With r²SCAN, we obtain for the Pd2Ca2Sb (1 0 1) surface [C2/c, #15] a surface formation energy of 0.80 J m⁻².
Calculations on the (111) surface of La5CuAg4 [P4/mmm] with r²SCAN yield a surface formation energy of 0.88 J m⁻².
With r²SCAN+rVV10, we obtain for the (100) surface of Sr5In2Bi6 [Pbam] a surface formation energy of 0.64 J m⁻².
Calculations on the (001) surface of Gd4O4(BO3)Cl [P21/c] with r²SCAN yield a surface formation energy of 0.92 J m⁻².
With r²SCAN, we obtain for the ReHf15O32 (2 -1 0) surface [P1, #1] (remark: may be polar) a surface formation energy of 1.57 J m⁻².
Calculations on the ZnZr4O2 (0 0 1) surface [Cmcm, #63] with r²SCAN yield a surface formation energy of 1.56 J m⁻².
With GGA-PBEsol, we obtain for the Ca5Si3 (1 1 2) surface [I4/mcm, #140] a surface formation energy of 0.79 J m⁻².
Calculations on the GaFe8 (3-1-21) surface [R-3, #148] with r²SCAN yield a surface formation energy of 2.49 J m⁻².